Within rev-vdW-DF2, acac* + N2H4* → Hacac* + NH2NH* on Mo(321) (Hacac: acetylacetone (enol), acac: acetylacetonate) (remark: not checked against measurements) is found to have a reaction energy (each species adsorbed separately) of 0.13 eV.
Within r2SCAN on HSE06 geometries, a nitrogen-on-oxygen substitution in m-ZrO2 (charge 0, spin 1/2, on the O site with 3 Zr at a mean 2.09 Å, about C1 symmetry, nucleus: O with 4 Zr at 2.16 to 2.27 Å, 2.99 Å from the atom with the most spin, mean of 2 alike) (remark: this charge is never the stable one) is found to have a quadrupole coupling eQVzz/h of ¹⁷O of -0.78 MHz and a net spin on the atom (in its Voronoi cell) of 0.015 electrons.
Reacted MeSO3H (split into CH3O2S (on Ru) and OH (on Ru)) on bare Ru(0001) surface (surface concentration Γ = 0.99 nm⁻²) was studied in r2SCAN on r2SCAN+rVV10 geometries (remark: other products may be lower), where its work function with the adsorbate equals 4.13 eV.
A C atom (bonded to 3 H and O; C-O 1.43 Å; one of 2 alike) of intact adsorbed Hf(OMe)4 on SiO2 (amorphous, Si-CH3 coverage 4.1 nm⁻²) (surface concentration Γ = 0.69 nm⁻²) was studied in HSE06 ΔSCF on r2SCAN+rVV10 geometries (remark: its lab check passed, but had no case like this; one small patch, and a learned potential made the glass), where its core-level C 1s binding energy (from the vacuum level of the adsorbate-free surface, calibrated to one measured line) equals 291.64 eV.
An O atom (bonded to 2 In and 2 Zn; 3.19 Å from the defect) at an O vacancy holding one H (charge -1; as H on metal; the missing O was bonded to 2 In and 2 Zn; nearest metals Zn at 2.1 Å, In at 2.2 Å, In at 2.3 Å, Zn at 2.3 Å and Ga at 3.4 Å) in low-density amorphous InGaZnO4 (5.24 g/cm³) was studied in HSE06 on r2SCAN geometries (remark: such values missed their lab check; a learned potential made the glass; it may ionize in a larger cell; metals trap two of the electrons, and in HSE06 such forms are almost never as stable as charge +1; the sign means little, as η is near 1), where its quadrupole coupling C_Q of ¹⁷O equals -2.05 MHz.
Within r2SCAN with a full core hole, an O atom (neighbours Ga at 1.91 Å (which has 4 O), Ga at 1.95 Å (4 O), Zn at 2.01 Å (4 O), In at 2.29 Å (5 O); 2.62 Å from the defect) at an O vacancy (charge 0; the missing O was bonded to 2 In, 1 Ga and 1 Zn; nearest metals In at 1.4 Å, Ga at 1.6 Å, In at 2.5 Å, Zn at 2.6 Å and Ga at 3.7 Å) in amorphous In-Ga-Zn oxide (In:Ga:Zn = 1:3:2) (1 eV broadening, energy scale calibrated to ZnO's measured peak) (remark: not checked against measurements; a learned potential made the glass) is found to have a peak cross-section of the O K-edge absorption (1st of 2 peaks) of 1.05 Mb and a peak cross-section of the O K-edge absorption (2nd of 2 peaks) of 1.33 Mb.
The reaction O-H* + butanal → O-(butanal·H)* on β-Si3N4(0001) with mixed OH/NH termination (6.0 and 6.0 groups per nm², respectively) (1.50 nm² supercell) was studied in ωB97M-V//r2SCAN+rVV10 (remark: not checked against measurements; the slab has a lower form), where its reaction energy (from the separated reactants to the adsorbed products) equals -0.93 eV.
the elementary step CHNH* + * → HCN* + H* on tetragonal WSi2(112) with Si termination was studied in optB88-vdW//rev-vdW-DF2 (remark: not checked against measurements; the surface itself rearranges), where its reaction energy (each species adsorbed separately) equals -0.35 eV.
An In atom (neighbours O at 2.17, 2.18, 2.19, 2.21 and 2.36 Å; H at 1.98 Å; nearest metal In at 2.98 Å; 1.98 Å from the defect) at an O vacancy holding one H (charge 0; as H on metal; the missing O was bonded to 1 In and 2 Ga; nearest metals Ga at 1.8 Å, Ga at 1.9 Å, In at 2.2 Å, Ga at 3.5 Å and Ga at 3.8 Å) in a-InGaZnO (In:Ga:Zn = 2:3:1) was studied in LAK on r2SCAN geometries (remark: a learned potential made the glass; this form is never the stable one in HSE06), where its net s spin on the atom (in its PAW sphere) equals 0.007 electrons, its net p spin on the atom (in its PAW sphere) equals 0.009 electrons and its net d spin on the atom (in its PAW sphere) equals 0.002 electrons.
An N atom (in C9H17HfN2O3; bonded to 2 C and Hf, and to Hf of the surface; one of 2 alike) of the adsorbed product of the step O-Hf(C5H5)(NMe2)2* + O3 → O-Hf(C5H5)(NMe2)(NMeCH2-OOOH)* (earlier: HfCp(NMe2)3 binds at O-H and loses NMe2 as HNMe2) on hydroxyl-covered monoclinic HfO2(-111) with OH densities of 2.3 nm⁻² (terminal) and 2.3 nm⁻² (bridging) (surface concentration Γ = 0.76 nm⁻²) was studied in r2SCAN on r2SCAN+rVV10 geometries (remark: the product may have lower forms), where its Bader charge of N (ground state) equals -1.30 e, its Bader charge of N (with the core hole, counting its charge) equals -1.20 e, its adsorbate's gain of Bader electrons with the core hole (which overstates the charge transfer) equals 0.22 and its range of the initial-state N 1s shifts over the like atoms (highest less lowest) equals 0.18 eV.
Within rev-vdW-DF2, Co(0001) (FM state) with Mg on one Co site 1.9 Å deep is found to have a height of Mg above the clean surface's top atoms of -1.93 Å, a displacement of Mg from the lattice site of 0.01 Å, a distance from Mg to the nearest Co of 2.52 Å, a Bader charge of Mg of 1.48 e, a change in the slab's magnetic moment of -2.6 μB and a largest displacement of a host atom of 0.13 Å.
the reaction MoOCl* → MoCl* + O* on Mo/N-terminated β-Mo2N(001) was studied in rev-vdW-DF2, where its Mo-O distance in the transition state (breaking bond) equals 2.82 Å, its magnitude of the transition state's imaginary frequency (rigid slab) equals 60 cm-1, its net Bader charge on the adsorbate in the transition state equals -1.08 e and its zero-point correction to the forward barrier equals -0.03 eV.